DFT results

the RPA on a reaction (on r2SCAN's orbitals, with some energies from r2SCAN) gives KLiBeH4 in Pnma, #62 (reaction: emptying_H2) (remark: from its rivals) a mean energy to give off all its H2 by the RPA of 1.35 eV per molecule.
the RPA on a reaction (on r2SCAN's orbitals, with some energies from r2SCAN+rVV10) predicts that Na3BeH5 in I4/mcm, #140 (remark: from its rivals) has a mean energy to give off all its H2 by the RPA of 1.18 eV per molecule.
the RPA on a reaction (on r2SCAN's orbitals, with some energies from r2SCAN) predicts that Cs2MgH4 in I4/mmm, #139 (remark: from its rivals) has a mean energy to give off all its H2 by the RPA of 1.23 eV per molecule.
the RPA on a reaction (on r2SCAN's orbitals, with some energies from r2SCAN) predicts that K2PtCl6-type potassium hexahydridosilicate (remark: with the correction of another form of a product) has a mean energy to give off all its H2 by the RPA of 0.63 eV per molecule.